Computed values

DFT-HSE06 run on Ta2Nb (No. 164) (remark: doubtful: it includes the strain energy of another functional's geometry) finished: formation enthalpy = 0.0 eV atom⁻¹
DFT-HSE06 run on K2TiBr4I2 (No. 12) finished: formation enthalpy = -1.5 eV atom⁻¹